* ordered CoNiSi0.5Ge0.5 (space group P-6m2): DFT (PBEsol) cell parameter a 3.891 angstrom, c-axis lattice parameter 4.965 angstrom, ρ_calc 8.572 g/cm³, average nearest-neighbor distance ⟨d_NN⟩ 2.310 angstrom
* PtFe2Dy2Si5 (space group Ibam): DFT (PBE) cell parameter a 9.524 angstrom, unit-cell edge length b 11.85 angstrom, c-axis lattice parameter 5.519 angstrom
* PdCuNi2Co2 (space group P3m1), [0001] axis strained uniaxially by -1%: DFT (PBE) cell parameter a 2.583 angstrom, c-axis lattice parameter 24.72 angstrom, ρ_calc 9.418 g/cm³, average nearest-neighbor distance ⟨d_NN⟩ 2.478 angstrom, shortest center-to-vertex distance in the Cu coordination polyhedron 2.534 angstrom, longest Cu–X distance (X = first-shell neighbor) 2.583 angstrom
* SbP4TaO10 (space group Pc), (010) in-plane biaxial strain of -1.5%: DFT (PBE) cell parameter a 7.756 angstrom, unit-cell edge length b 10.25 angstrom, c-axis lattice parameter 6.666 angstrom, ρ_calc 4.008 g/cm³, average nearest-neighbor distance ⟨d_NN⟩ 1.677 angstrom, shortest center-to-vertex distance in the O coordination polyhedron 1.590 angstrom
* indium mononitride (InN): PBE+D3(BJ) cell parameter a 3.558 angstrom, c-axis lattice parameter 5.750 angstrom, ρ_calc 6.788 g/cm³, average nearest-neighbor distance ⟨d_NN⟩ 2.169 angstrom, minimum nearest-neighbour distance for In 2.169 angstrom; vs observed: a = 3.545, c = 5.703 Å (wurtzite, polycrystal, c-axis oriented), density = 6810 kg/m³ (wurtzite, 300 K)
* Pb3Sn3Si2 (space group Pmm2), P = 0.5 GPa: DFT (PBEsol) cell parameter a 4.392 angstrom, unit-cell edge length b 4.488 angstrom, c-axis lattice parameter 13.16 angstrom, ρ_calc 6.617 g/cm³, average nearest-neighbor distance ⟨d_NN⟩ 2.726 angstrom, shortest center-to-vertex distance in the Pb coordination polyhedron 2.698 angstrom
* SnZrPb2O6 (space group P4/mmm), P = 9 GPa: DFT (PBE) cell parameter a 4.098 angstrom, c-axis lattice parameter 8.119 angstrom, ρ_calc 8.774 g/cm³, average nearest-neighbor distance ⟨d_NN⟩ 2.199 angstrom, mean bond length between the Sn site and its 6 nearest neighbours 2.034 angstrom
* NiCo3Si8 (space group C2/m), [010] axis strained uniaxially by -0.5%: r2SCAN meta-GGA cell parameter a 12.50 angstrom, unit-cell edge length b 3.742 angstrom, c-axis lattice parameter 6.526 angstrom, ρ_calc 5.080 g/cm³, average nearest-neighbor distance ⟨d_NN⟩ 2.293 angstrom, shortest center-to-vertex distance in the Co coordination polyhedron 2.285 angstrom